DFT results

| crystal | case | theory | remark | core-level Ru 3d5/2 binding energy (from the Fermi level, calibrated to one measured line) [eV] | core-level Ru 3d5/2 binding-energy shift (relative to the substrate's own line) [eV] |
|---|---|---|---|---|---|
| Ru(0001) (clean surface) | surface Ru atom (bonded to H and 9 Ru, and to B of the adsorbate; level with the adsorbate-free surface's top heavy atom; one of 3 alike) beside the adsorbed product of the step BH3 → BH2* + H*, surface coverage 0.99 nm⁻² | PBEsol ΔSCF on r²SCAN+rVV10 geometries | its lab check passed, but had no case like this; the product may have lower forms | 279.80 | -0.19 |